(CH3)3CNH2 adsorbed on Mo/Si-terminated tetragonal MoSi2(110) was studied in rev-vdW-DF2, where its ΔZPE of adsorption equals 0.06 eV, its adsorbate net charge from Bader charge analysis equals 0.04 e, its work-function difference between the surface with and without the adsorbate, one adsorbate per 1.25 nm² equals -0.79 eV and its ω_max of the adsorbate (harmonic) equals 3370 cm⁻¹. Within r²SCAN with HSE06 band edges + a hydrogenic model with r²SCAN's band mass, a Bi_Si center in tetragonal GeSi3 (space group No. 115) (at the 2g position of the ordered alloy, a site surrounded by 2 Si and 2 Ge atoms at 2.38 Å on average) (remark: spin-orbit coupling matters here, and is left out; this method missed its lab check) is found to have a (+/0) CTL above the VBM of 0.90 eV and a donor ionization energy (+/0) of 0.03 eV. A surface C atom (bonded to 3 H and Si; level with the surface's top heavy atom; one of 4 alike) of α-cristobalite SiO2(101) with OSiMe3 and OH coverages of 2.4 and 2.4 nm⁻² was studied in r²SCAN ΔSCF on r²SCAN+rVV10 geometries (remark: its lab check passed, but had no case like this; one of several forms of this termination), where its C 1s XPS binding energy on the vacuum scale with single-line experimental calibration equals 289.00 eV. Within B3LYP-D4/C-PCM, TS3 (Si–N bond cleavage by H3PO4, Si nitride model cluster Si(NH2)2F-NH2, aqueous phase) (3 further explicit waters, etchant at 1 mol/L, associative path; at this point: Si-O forms) is found to have a distance between the central Si and the leaving N of 1.898 Å, a modulus of the imaginary frequency ωi of 72 cm⁻¹, a forming Si–O bond distance of 2.791 Å and an entering group–reaction centre–leaving group angle of 71 deg. Within ωB97M-V/SMD//B3LYP-D4, the second intermediate in the aqueous cleavage of the Ge-Ge bond of GeH(GeH3)F-GeH3 (a cluster model of germanium) by HF2⁻ (3 further explicit waters, etchant at 1 mol/L, associative path; at this point: with the bond broken and a new group on the center) is found to have an IAO-derived charge of the germanium center of 1.11 e and an IAO partial charge of the leaving germanium atom of -0.39 e. Interstitial Mo in diamond cubic Si (space group Fd-3m) (net spin 1 μB at charge +1 and 0 μB at charge 0) was studied in DD-r²SCAN (remark: such values missed their lab check), where its ΔE_rel at q = +1, initial geometry q = 0 equals 0.08 eV, its mean number of phonons emitted (Huang–Rhys factor) on relaxing in charge state +1 from the charge 0 geometry equals 3.1, its ħΩ (charge +1, +1/0 configuration coordinate) equals 25 meV, its ΔE_rel at q = 0, initial geometry q = +1 equals 0.08 eV, its mean number of phonons emitted (Huang–Rhys factor) on relaxing in charge state 0 from the charge +1 geometry equals 2.9 and its ħΩ (charge 0, +1/0 configuration coordinate) equals 27 meV. Within LAK on r²SCAN geometries, an O atom (bonded to 3 Zn at 1.93 Å) in a-InGaZnO (In:Ga:Zn = 2:1:3) (defect-free, melt-quenched sample 2) (remark: such values missed their lab check; a learned potential made the glass) is found to have an oxygen-17 quadrupolar coupling C_Q of -1.84 MHz. a dangling bond of N3≡Ga• type near the GaN(1-100)/Si3N4 interface (0.7 Å into the GaN from interface 1, total charge 0, reaction: Ga• + H2 → Ga-H + H) was studied in LC-ωPBE (remark: one path at one site in one model; the end was held apart, and is no minimum; not checked against measurements), where its FS energy referenced to the separated reactants, neutral dangling bond and gas-phase H2 equals 1.54 eV.